Simulation summary

compound & symmetry & case & functional & remark & result \\
\hline
orthorhombic chromium diselenide (CrSe$_{2}$) & Cmcm & - & rVV10 & - & net magnetic moment μ 0.00 Bohr magnetons per atom \\
tetragonal TiMg & P4/nmm & - & revTPSS & doubtful & ⟨v$_{F}$⟩ 3.045 10⁵ m/s \\
tetragonal VTaNb & I4mm & - & PBEsol & - & lowest zone-center optical phonon frequency (negative if imaginary) 156.6 1/cm; phonon-limited in-plane resistivity ρ$_{ab}$ at 300 K 23.96 uOhm cm; ρ$_{c}$ (phonon-limited, 300 K) 35.88 uOhm cm; λ 1.242; mean free path l$_{e}$ of conduction electrons at 300 K 2.023 nm \\
trigonal CsK$_{2}$I$_{3}$ & P$\bar{3}$m1 & - & WC & - & volume per atom 46.9 Å3/atom \\
rhombohedral YInCO & R$\bar{3}$m & - & PBEsol & - & calculated density 6.269 g/cm³; mean nearest-neighbour (NN) spacing 2.243 Å; cell length a 3.585 Å; lattice constant c 33.08 Å; mean radius of the first coordination shell around the indium site 2.150 Å \\
Ga4AlN4As & R3m & - & PBEsol & - & near-Fermi-level density of states (DOS, window half-width ≈ 0.2 eV) 0.127 states/eV per atom \\
trigonal HfSnS$_{4}$ & P3m1 & +4.5% uniaxial strain parallel to [1$\bar{1}$00] & HSE06+D3 & - & cell length a 3.749 Å; lattice constant c 12.04 Å; calculated density 4.952 g/cm³; mean nearest-neighbour (NN) spacing 2.541 Å; minimum first-shell coordination distance d$_{min}$ of S 2.536 Å; longest S–neighbour distance in the first coordination sphere 2.622 Å \\
full-Heusler TaFe$_{2}$Al & Fm$\bar{3}$m & under biaxial strain of +1.6% in the (110) plane & PBEsol & without LO-TO splitting & highest Γ-point phonon frequency 348 1/cm \\